Calculated properties

W₂MoReSe₈ (Pm) by PBE+D3(BJ) → density 8.759 g/cm³, mean distance to the nearest neighbour 2.531 Å, lattice constant a 5.913 Å, lattice constant b 3.250 Å, lattice constant c 12.71 Å, β of the conventional cell 95.75 °
gallium orthotantalate (Cmc2₁), +2% biaxial strain in the (010) plane, other dimensions held by PBE → mean distance to the nearest neighbour 1.917 Å, shortest distance from Ga to its first shell of neighbours 1.882 Å, longest distance from Ga to its first shell of neighbours 2.083 Å
GaAlN2 (Pmn21), at 4 GPa by HSE06@PBE → computed smallest direct gap 4.452 eV
Sn6SiC5 (Cm), at 6 GPa by PBEsol → density of states within about 0.4 eV of the Fermi level 0.258 states/eV per atom
dizirconium carbide (R3̄m), on the lattice of Ti2C by PBEsol → density of states within about 0.2 eV of the Fermi level 0.355 states/eV per atom, mean Fermi velocity 4.519 10⁵ m/s
L12 Ag3Au (Pm-3m), on the lattice of Ag3In by PBEsol (remark: without LO-TO splitting) → top optical phonon 144 cm⁻¹
cubic BaZrO3 (Pm-3m), started as Amm2 by rigid-ion Morse (force field) → energy relative to the Pm-3m structure 0.00 meV/atom
silver chromium disulfide (R3m), -0.75% uniaxial strain along [1-100] by PBE → net moment 0.75 μB per atom
ordered MoSe₀.₅Te₁.₅, two-dimensional structure, +0.5% uniaxial strain in its plane, at right angles to a shortest lattice vector by RPBE (remark: doubtful) → electron affinity 3.48 eV
Ag₉InSnSb (P4mm) by r2SCAN → computed band gap 0.00 eV
ordered Cd₀.₁₂₅Hg₀.₁₂₅Zn₀.₇₅S (P3m1) by TPSS → mean electron mass 0.19 electron masses
In₃NPAs (P3m1) by PET-MAD-S 1.6 (machine-learned potential) → volume 22.9 Å³ per atom
HfSnO4 (Cmmm) by PBEsol → computed smallest direct gap 2.292 eV
AgCuAl (Imm2) by PBE → volume 14.8 Å³ per atom
W2SSe3 (P3m1) by GFN1-xTB (tight binding) → hole mass (harmonic mean over directions) 0.759 m_e
KO₃Cl (Pnma), +4.5% shear strain between [001] and [100] by LDA (remark: doubtful) → hole mass (harmonic mean over directions) 7.999 m_e